First-principles data

| Compound | Symmetry | Theory | Result |
|---|---|---|---|
| In5Bi2 | C2/m, #12 | r2SCAN+rVV10 | electrons per atom (filled shells, In 5s) 1.3; band centre from the Fermi level (filled shells, In 5s) -4.85 eV; electrons per atom (filled shells, In 5p) 1.7; electrons per atom (filled shells, Bi 6s) 1.7; band centre from the Fermi level (filled shells, Bi 6s) -10.70 eV; electrons per atom (filled shells, Bi 6p) 3.2 |
| SrFeTa2N4 | Cmcm, #63 | r2SCAN | electrons per atom (filled shells, Fe 3d) 6.5; band centre from the Fermi level (filled shells, Fe 3d) -3.05 eV; electrons per atom (filled shells, Ta 5d) 3.0; band centre from the Fermi level (filled shells, Ta 5d) -4.79 eV; electrons per atom (filled shells, N 2p) 4.3; band centre from the Fermi level (filled shells, N 2p) -5.17 eV |
| LaPd6In | P4/mmm | r2SCAN | electrons per atom (filled shells, In 5s) 1.2; band centre from the Fermi level (filled shells, In 5s) -5.51 eV; electrons per atom (filled shells, In 5p) 1.8; band centre from the Fermi level (filled shells, In 5p) -3.71 eV |
| Ba5(O2)(PO4)3 | P6_3/m, #176 | r2SCAN | electrons per atom (filled shells, Ba 5p) 5.9; band centre from the valence band top (filled shells, Ba 5p) -11.28 eV; electrons per atom (filled shells, P 3p) 1.1; band centre from the valence band top (filled shells, P 3p) -5.50 eV; electrons per atom (filled shells, O 2p) 5.0; band centre from the valence band top (filled shells, O 2p) -3.38 eV |
| C22H28CuN2O10 | P-1 | r2SCAN+rVV10 | electrons per atom (filled shells, N 2p) 2.9; band centre from the valence band top (filled shells, N 2p) -4.89 eV; electrons per atom (filled shells, H 1s) 0.6; band centre from the valence band top (filled shells, H 1s) -5.70 eV; electrons per atom (filled shells, Cu 3d) 9.2; band centre from the valence band top (filled shells, Cu 3d) -1.98 eV |
| LaNiAuSn2 | P4/nmm, #129 | r2SCAN | electrons per atom (filled shells, La 5d) 2.3; band centre from the Fermi level (filled shells, La 5d) -2.40 eV; electrons per atom (filled shells, La 4f) 0.2; band centre from the Fermi level (filled shells, La 4f) -1.68 eV; electrons per atom (filled shells, Ni 3d) 8.9; band centre from the Fermi level (filled shells, Ni 3d) -1.95 eV |
| Hf6Fe5Ir | Cmmm, #65 | r2SCAN | electrons per atom (filled shells, Hf 5d) 3.1; band centre from the Fermi level (filled shells, Hf 5d) -2.54 eV; electrons per atom (filled shells, Fe 3d) 6.9; band centre from the Fermi level (filled shells, Fe 3d) -1.64 eV; electrons per atom (filled shells, Ir 5d) 7.9; band centre from the Fermi level (filled shells, Ir 5d) -3.75 eV |
| LaMgPdCu | R3m, #160 | r2SCAN | electrons per atom (filled shells, La 5d) 2.4; band centre from the Fermi level (filled shells, La 5d) -2.14 eV; electrons per atom (filled shells, La 4f) 0.2; band centre from the Fermi level (filled shells, La 4f) -2.15 eV; electrons per atom (filled shells, Pd 4d) 9.4; band centre from the Fermi level (filled shells, Pd 4d) -3.32 eV |
| Ca6Ge2NF | Fm-3m, #225 | r2SCAN | electrons per atom (filled shells, F 2p) 5.8; band centre from the valence band top (filled shells, F 2p) -8.93 eV |
| La8Sb4AsSe3 | R-3m | r2SCAN+rVV10 | electrons per atom (filled shells, La 5d) 2.0; electrons per atom (filled shells, La 4f) 0.2; band centre from the Fermi level (filled shells, La 4f) -2.05 eV; electrons per atom (filled shells, Sb 5s) 1.5; band centre from the Fermi level (filled shells, Sb 5s) -9.11 eV; electrons per atom (filled shells, Sb 5p) 3.7 |
| Sr2RhPd3Sn4 | P-4m2 | r2SCAN | electrons per atom (filled shells, Sn 5p) 2.9; band centre from the Fermi level (filled shells, Sn 5p) -2.84 eV |
| TlHgNbBr6 | P-31c, #163 | r2SCAN+rVV10 | electrons per atom (filled shells, Tl 6s) 1.9; band centre from the valence band top (filled shells, Tl 6s) -4.76 eV; electrons per atom (filled shells, Tl 6p) 0.8; electrons per atom (filled shells, Hg 5d) 10; band centre from the valence band top (filled shells, Hg 5d) -5.14 eV; electrons per atom (filled shells, Nb 4d) 3.7 |